DFT results

Compound  Symmetry  System  Functional  Remark  Result
C₁₄H₁₈Br₂N₂Pd  #2  at 6 gigapascals  rVV10  -  calculated band gap 2.20 eV
C₂₂H₁₂N₂O₂S  #2  at 2 gigapascals  DFT (LDA)  doubtful  conduction-band effective mass 3.84 mₑ
Ca4SbAsBr2  I-4m2  -  DFT (LDA)  -  calculated band gap 1.01 eV
ZrO₂  #62  -  revTPSS  doubtful  directionally averaged hole effective mass (harmonic mean) 3.526 mₑ
HfZr₄C₄  #87  -  DFT-r2SCAN  -  calculated band gap 0.00 eV
Ni₂Ti  #227  -  EAM (force field)  -  volume per atom 12.9 Å³ per atom
PNbO₄  #15  -  LAK  -  enthalpy of formation -2.30 eV atom⁻¹
Co₃ZrTi₂  #123  -  DFT (LDA)  -  lowest zone-center optical phonon frequency (negative if imaginary) 90.00 cm-1